DFT results

compound, space group, case, functional, remark, result
beta-Ga2O3, C2/m, "Zn on Ga's site, charge -1, on the Ga site with 6 O at 1.94 to 2.07 Å", r2SCAN, "such values missed their lab check, which had only other elements", "ΔEB(Ga 2p) relative to the perfect crystal (initial state, mean of 2 atoms 3.0 Å from the defect centre) -0.51 eV; ΔEB(Ga 2p) relative to the perfect crystal (initial state, mean of 2 atoms 3.1 Å from the defect centre) -0.46 eV; Ga 2p initial-state CLS (binding-energy scale, perfect-crystal reference) of one atom at a distance of 3.2 Å from the defect centre -0.36 eV; ΔEB(Ga 2p) relative to the perfect crystal (initial state, mean of 4 atoms 3.3 Å from the defect centre) -0.43 eV"
α-GaN, -, "O_N, q = +1", r2SCAN, "such values missed their lab check, which had only other elements", "ΔEB(Ga 2p) relative to the perfect crystal (initial state, mean of 4 atoms 2.0 Å from the defect centre) 0.83 eV"
zinc-blende GaAs, No. 216, "C_As–V_As, q = 0", r2SCAN, "such values missed their lab check, which had only other elements; one k-point can split like atoms by about 0.3 eV", "initial-state chemical shift of the gallium 2p binding energy, referenced to the perfect lattice, for the atom with the higher value of 2 distinct kinds lying 3.9 Å from the centre of the defect 0.42 eV; Ga 2p initial-state CLS (binding-energy scale, perfect-crystal reference) of one atom at a distance of 5.9 Å from the defect centre -0.18 eV; Ga 2p initial-state CLS (binding-energy scale, perfect-crystal reference) of one atom at a distance of 6.6 Å from the defect centre -0.17 eV"
Ga1 In1 O4 Zn1, No. 10, "Al_Ga–V_O, row-ordered Ga/Zn, charge state 0, at the O site coordinated by 2 Ga (1.88–2.15 Å) and 2 Zn (1.97 Å)", r2SCAN, "such values missed their lab check, which had only other elements", "Ga 2p initial-state CLS (binding-energy scale, perfect-crystal reference) of one atom at a distance of 2.2 Å from the defect centre 0.18 eV; ΔEB(Zn 2p) relative to the perfect crystal (initial state, mean of 2 atoms 2.3 Å from the defect centre) 0.84 eV; ΔEB(Ga 2p) relative to the perfect crystal (initial state, mean of 2 atoms 3.4 Å from the defect centre) 0.11 eV"